Simulation summary

Crystal & Case & Functional & Remark & Result \\
\hline
B- and P-doped silica glass with B:P:Si = 3:2:14 (simulated as Si28B6P4O75) & reaction P-O + H2O → P-OH + H-O of one molecule with one P-O bond, at one 1.58 Å bond picked for a low product, with the attacked P bonded to 4 O, and the leaving O to 1 P and 1 Si at an angle of 122° to the bond, with the molecule beside it, before it reacts & r2SCAN+rVV10 & the glass is a bond-switching model & Bader effective charge of the P being attacked 3.74 e; QTAIM charge of the leaving O atom -1.59 e; partial charge (Bader) on the molecule's O -1.26 e; Bader effective charge of the H atom that undergoes transfer 0.64 e \\
PSG with a cation fraction P/(P + Si) of 1/9 (model Si32P4O74) & reaction P-O + NH3 → P-NH2 + H-O of one molecule with one P-O bond, at one 1.58 Å bond picked for a low product, with the attacked P bonded to 4 O, and the leaving O to 1 P and 1 Si at an angle of 147° to the bond, in the product & r2SCAN+rVV10 & the glass is a bond-switching model & Bader effective charge of the P being attacked 3.71 e; QTAIM charge of the leaving O atom -1.48 e; partial charge (Bader) on the molecule's N -1.59 e; Bader effective charge of the H atom that undergoes transfer 0.66 e \\